formula  space group  case  method  remark  result
LaYAgAl  F-43m  -  DFT (PBEsol)  without LO-TO splitting  top zone-centre optical mode 211 cm^-1
europium aluminum germanide EuAl<sub>2</sub>Ge<sub>2</sub>  No. 164  (11-20)-oriented surface, 8.4 Å film  HSE12  doubtful  CBM depth below vacuum 3.3 eV
monoclinic ZnAs<sub>2</sub>(001) surface  -  11.7 Å film  r2SCAN+rVV10+SOC  doubtful: it includes the strain energy of another functional's geometry  surface energy σ 0.8 J/m²
nickel gold sulfide Ni<sub>4</sub>AuS<sub>8</sub>  No. 216  substitutional In impurity at the Au site, 1 in 4  HISS  -  DOS within ~0.4 eV of E<sub>F</sub> 0.377 states/eV per atom
HfVCo4  F-43m  -  r2SCAN meta-GGA  -  DOS within ~0.4 eV of E<sub>F</sub> 1.011 states/eV per atom; degree of spin polarisation around E<sub>F</sub> -22.94 %; highest spin moment of any atom 1.658 μ_B
titanium ruthenium silicide TiRuSi  No. 62  substitutional Sb impurity at the Si site, 25% Sb  r2SCAN meta-GGA  -  a-axis length 6.237 angstrom; unit-cell edge length b 3.990 angstrom; unit-cell parameter c 7.334 angstrom; avg. dopant–NN distance (9 neighbors) 2.739 angstrom; change in average atomic volume 5.436 %
Mg2RhAu4  I4/mmm  neutral Rh vacancy, 28-atom cell  r2SCAN meta-GGA  -  mean outward relaxation of the nearest neighbours around the defect -0.018 angstrom; displacement d<sub>max</sub> of the most displaced host atom 0.026 angstrom
YPt<sub>6</sub>Ga intermetallic  No. 123  neutral antisite Ga on the Y sublattice, 32-atom cell  DFT (PBEsol)  -  DOS within ~0.4 eV of E<sub>F</sub> 0.579 states/eV per atom
Pt<sub>2</sub>Au<sub>3</sub>Ag<sub>2</sub> intermetallic  No. 12  (001)-oriented surface, 17.0 Å film  optB88-vdW  -  work function φ 5.2 eV
AgBO<sub>2</sub>  No. 122  -  TASK  doubtful  m<sub>h</sub>* (harmonic average over directions) 2.291 m_e
lead mercury selenide PbHg<sub>4</sub>Se<sub>5</sub>  No. 44  (100)-oriented surface, 6.6 Å film  HISS  -  CBM depth below vacuum 4.1 eV
Ba<sub>6</sub>O<sub>5</sub>F(010) surface  No. 12  5.8 Å film  optB88-vdW  doubtful  work function φ 0.6 eV